Calculated properties

DFT-r2SCAN gives Ge (Fd-3m) ((110) equi-biaxial tensile straining with free Poisson relaxation perpendicular to the plane) a Ge–Ge bond length (most elongated bond, biaxial strain ε = 0%) of 2.460 angstrom, a Ge–Ge bond length (most elongated bond, biaxial strain ε = 0.8%) of 2.475 angstrom, a Ge–Ge bond length (most elongated bond, biaxial strain ε = 2%) of 2.500 angstrom, a Ge–Ge bond length (most elongated bond, biaxial strain ε = 4%) of 2.541 angstrom, a Ge–Ge bond length (most elongated bond, biaxial strain ε = 6%) of 2.583 angstrom and a Ge–Ge bond length (most elongated bond, biaxial strain ε = 8%) of 2.628 angstrom.